Computed values

With DFT (r2SCAN), we obtain for tetragonal Fr3PdH5 (space group P4/mbm) a m_e* of 0.83 m_0.
Calculations on rhombohedral BiGaTe2 (space group R-3m) with r2SCAN+rVV10 yield a formation energy of -0.2 eV per atom.
Calculations on rhombohedral K2NaVI6 (space group R-3) with r2SCAN+U+rVV10 yield a Na quadrupolar coupling constant C_Q (absolute value) of 0.370 MHz, a highest ν_NQR(Na) of 0.185 MHz, a V-site V_zz of 6.84 ×10²¹ V/m², a V-site field-gradient asymmetry parameter of 0.00, a V quadrupolar coupling constant C_Q (absolute value) of 8.60 MHz and a highest ν_NQR(V) of 1.84 MHz.
Calculations on monoclinic Ba3Se2Br2 (space group C2/m) with hybrid DFT (HSE06) yield a calculated band-gap energy of 3.5 eV.